triclinic C12H10Cl2ZnN2O4 in P-1, +3% uniaxial strain along [100] by HSE06+D3 => d_max from O to its first coordination shell 1.235 Å, avg. transverse strain εT -0.630 %